Calculated properties

| Compound | Symmetry | Theory | Result |
|---|---|---|---|
| ScCu5Al7 | Imm2 | r2SCAN | nearest neighbours (Cu–Al) 2.47 Å; nearest neighbours (Cu–Cu) 2.50 Å; nearest neighbours (Sc–Al) 2.93 Å |
| Mg₄Cu₂Ga₃ | C2/m | r2SCAN | interband ε2 (3 eV) 14; interband ε2 (5 eV) 3.4 |